Calculations on neutral bismuth on the iron site (Bi(Fe)) in tetragonal FeBiO4 (space group I41md, No. 109) (36-atom supercell, referenced to the pure elements) with r²SCAN+rVV10 (remark: doubtful: it includes the strain energy of another functional's geometry) yield a defect formation enthalpy ΔH_f of 1.09 eV. With r2SCAN, we obtain for the (110) facet of tetragonal V3Cr5 (space group P4/mmm, No. 123) (thickness t = 8.1 Å) a work function Φ of 4.83 eV. Calculations on a neutral missing rubidium atom (v(Rb)) (next to 1 Au and 5 I) in tetragonal Rb3AuI2 (space group I4/mmm, No. 139) (simulation box of 30 atoms) with r2SCAN yield an average outward relaxation of the first-neighbor shell around the defect of 0.123 Å and a largest host-atom relaxation distance of 0.210 Å. With r2SCAN, we obtain for the (11-20) surface of MgZn3SSe3 (space group P3m1) (4.0 Å film) an electron affinity χ of 3.02 eV. With r²SCAN+rVV10, we obtain for monoclinic TaTiCoRu5 (space group Pm, No. 6) a density of states within about 0.4 eV of the Fermi energy of 1.091 states/eV per atom. With r2SCAN, we obtain for SrBa2NSb (space group P4/mmm) a unit cell dimension a of 5.499 Å, a cell length c of 5.245 Å, a D_calc of 5.214 g/cm³, a mean nearest-neighbor separation of 2.909 Å and a mean Ba–neighbor distance (2 nearest neighbors) of 2.749 Å. With r2SCAN, we obtain for P substituting for C (site 7 of 8) in W3Si5C8 (space group Pm) (1 in 16) a density of states within about 0.4 eV of the Fermi energy of 0.311 states/eV per atom. Calculations on a neutral B-on-As antisite (site 1 of 2) in B3N2As (space group P3m1) (48-atom cell, from the pure elements) with PBEsol yield a defect formation enthalpy ΔH_f of -3.22 eV. With PBEsol, we obtain for a (10-10)-oriented film of CaZnPb (thickness ~12 Å, Ga replacing the outermost Zn atoms) a work function Φ of 4.46 eV. With r2SCAN, we obtain for substitutional manganese on the germanium site (Mn(Ge)) in trigonal NbGe2 (space group P3212, No. 153) (1 out of 18) a density of states within about 0.4 eV of the Fermi energy of 0.337 states/eV per atom, a spin polarization ratio near the Fermi energy of -2.64 %, a M_tot per cell of 3.963 μ_B and a max. atomic spin moment m_s of 3.902 μ_B. Calculations on substitutional sulfur on the phosphorus site (S(P)) in rhombohedral Y8GeP3Se4 (space group R-3m, No. 166) (1 out of 6) with MACE-MPA-0 (machine-learned potential) yield a substitution energy of -0.56 eV. With SCAN+rVV10, we obtain for tetragonal Rb2IrClBr5 (space group I4mm, No. 107) a net magnetization of 0.11 μ_B/atom. Calculations on a neutral S-on-Se antisite (next to 1 Pt and 2 Sn) in a sheet of SnPtS2Se2 (36-atom cell) with PBEsol (remark: doubtful) yield an IP of 5.49 eV. Calculations on hexagonal Hf6PtTe2 (space group P-62m, No. 189) with PET-OMat-S (machine-learned potential) yield an enthalpy of formation of -0.52 eV/atom. With r2SCAN, we obtain for substitutional zinc on the gallium site (Zn(Ga)) (5-fold site) in monoclinic Sr3Mg3Ga8 (space group C2/m, No. 12) (1 out of 16) a unit cell dimension a of 14.50 Å, a unit-cell edge length b of 10.03 Å, a cell length c of 4.467 Å, an average bond length at the dopant site (5 nearest neighbors) of 2.668 Å and a lattice volume change on a per-atom basis of -0.148 %. With PBEsol, we obtain for the (11-20) facet of rhombohedral BaAgZn2 (space group R-3m, No. 166) (thickness t = 6.7 Å) a specific surface energy of 0.76 J/m².